Calculated properties

a mean-field microkinetic model on RPBE//rev-vdW-DF2 (worse than guessing on published processes) gives thermal ALD of ZrAl$_3$ on Al-terminated D0₂₃-ZrAl$_3$(110) from ZrCl$_4$, then Al(CH$_3$)$_2$Cl, then H$_2$ (doses: 10 Pa for 2 s then 100 Pa for 10 s then 100 Pa for 10 s, with 5 s purges) (remark: this model missed its lab check; saturation is unsure, as dense layers rebuild the surface; no growth of ZrAl3, with solid C favoured; that may be false, as this functional puts deposition too far uphill) a net Al growth per cycle (300 °C) of 0.00 atoms/nm², a net Zr growth per cycle (300 °C) of 0.00 atoms/nm², a net Al growth per cycle (400 °C) of 0.00 atoms/nm² and a net Zr growth per cycle (400 °C) of 0.00 atoms/nm².
a mean-field microkinetic model on optB88-vdW//rev-vdW-DF2 (worse than guessing on published processes) gives thermal ALD of CuAl on Al/Cu-terminated η2-CuAl(001) (axes b < c < a) from [Cu(Me-amd)]2, then Al(CH3)2Cl, then H2 (doses: 10 Pa for 2 s then 100 Pa for 10 s then 100 Pa for 10 s, with 5 s purges, Me-amd: N,N'-dimethylacetamidinate) (remark: this model missed its lab check; growth from the precursor alone may be false; the precursor already loosens a ligand as it lands; the model has no sink for the precursor's carbon, so any that stays limits growth; saturation is unsure, as dense layers rebuild the surface; self-limited growth, off the film's composition, with solid C favoured; not yet steady) a net Al growth per cycle (200 °C) of 0.013 atoms/nm² and a net Cu growth per cycle (200 °C) of 2.2 atoms/nm².
a mean-field microkinetic model on rev-vdW-DF2 (worse than guessing on published processes) gives thermal ALD of NiAl on Al/Ni-terminated NiAl(110) from Ni(iPr-amd)2, then AlCl3, then H2 (doses: 10 Pa for 2 s then 100 Pa for 10 s then 100 Pa for 10 s, with 5 s purges, iPr-amd: N,N'-diisopropylacetamidinate) (remark: this model missed its lab check; the precursor already loosens a ligand as it lands; the model has no sink for the precursor's carbon, so any that stays limits growth; self-limited growth, off the film's composition, with solid AlN favoured) a net Al growth per cycle (300 °C) of 1.0 atoms/nm² and a net Ni growth per cycle (300 °C) of 3.0 atoms/nm².
a mean-field microkinetic model on RPBE//rev-vdW-DF2 (worse than guessing on published processes) gives Ni(iPr-AMD)2/Al(C$_2$H$_5$)$_3$ thermal ALD of Ni$_2$Al$_3$ on Al-terminated Ni$_2$Al$_3$(10$\bar{1}$1) (doses: 10 Pa for 2 s then 100 Pa for 10 s, with 5 s purges, iPr-amd: N,N'-diisopropylacetamidinate) (remark: this model missed its lab check; the precursor already loosens a ligand as it lands; the model has no sink for the precursor's carbon, so any that stays limits growth; saturation is unsure, as dense layers rebuild the surface; no growth of Ni2Al3, with solid AlN favoured; that may be false, as this functional puts deposition too far uphill) a net Al growth per cycle (100 °C) of 0.00 atoms/nm² and a net Ni growth per cycle (100 °C) of 0.00 atoms/nm².
a mean-field microkinetic model on rev-vdW-DF2 (worse than guessing on published processes) predicts that thermal ALD of Al3Ti on Al-terminated Al3Ti(110) from Ti(N(CH3)2)3Cp, then Al(N(CH3)2)3, then H2 (doses: 10 Pa for 2 s then 100 Pa for 10 s then 100 Pa for 10 s, with 5 s purges) (remark: this model missed its lab check; the model has no sink for the precursor's carbon, so any that stays limits growth; saturation is unsure, as dense layers rebuild the surface; no growth of Al3Ti, with solid AlN favoured; that may be false, as this functional puts deposition too far uphill) has a net Al growth per cycle (300 °C) of -0.0063 atoms/nm², a net Ti growth per cycle (300 °C) of 0.00 atoms/nm², a net Al growth per cycle (400 °C) of 0.22 atoms/nm² and a net Ti growth per cycle (400 °C) of 0.00 atoms/nm².
a mean-field microkinetic model on r2SCAN+rVV10//rev-vdW-DF2 (worse than guessing on published processes) predicts that thermal ALD of Al3Ta on Al-terminated Al3Ta(110) from TaCl5, then Al(CH3)3 (doses: 10 Pa for 2 s then 100 Pa for 10 s, with 5 s purges) (remark: this model missed its lab check; saturation is unsure, as dense layers rebuild the surface; the cycles deposit an excess of the co-reactant's metal, with solid C favoured; the co-reactant alone keeps depositing its own metal; not yet steady) has a net Al growth per cycle (400 °C) of 66 atoms/nm² and a net Ta growth per cycle (400 °C) of 0.050 atoms/nm².